Computed values

* gas-phase formation of Sn(CH3)I3 and CH4 from Sn(CH3)2I2 and HI by protonolysis: transition-state theory with Eckart tunneling on ωB97M-V//ωB97X-D3(BJ) (remark: this method missed its lab check on rates) log10 of the ratio of reaction rate to collision rate at 100 °C in the high-pressure limit -20.7, log10 of the ratio of reaction rate to collision rate at 200 °C in the high-pressure limit -17.3, log10 of the ratio of reaction rate to collision rate at 300 °C in the high-pressure limit -15.0, log10 of the ratio of reaction rate to collision rate at 400 °C in the high-pressure limit -13.4
* ordered Hf0.5Zr0.5O2 [Pc, no. 7], W–vacancy complex (W(Hf)–Vac(O)), polar orthorhombic phase, Hf and Zr in alternate (001) planes, charge 0, spin 1, on the O site with 2 Hf and 2 Zr at a mean 2.19 Å, about C1 symmetry, nucleus: Hf with 7 O at 2.05 to 2.25 Å, 3.49 Å from the atom with the most spin: DD-PBE0 on HSE06 geometries (remark: hardly checked against measurements for such a metal; the isotropic part lacks core polarization) ¹⁷⁷Hf isotropic hyperfine parameter a_iso 7.42 MHz, ¹⁷⁷Hf dipolar HFC A_dip (A∥ = A_iso + 2A_dip) 0.41 MHz